* stepped Si(001)-(2×1) with rebonded SB steps, H-terminated except at the reaction site, reaction SiH3CH3(g) → SiH2CH3* + H* (dissociative adsorption) at two neighbouring rebonded atoms at a step's foot (bare Ge and bare Ge), 4.73 nm² cell: r²SCAN+rVV10 d_Si-Ge (new bond, final state) 2.37 Å, d_H-Ge (new bond, final state) 1.54 Å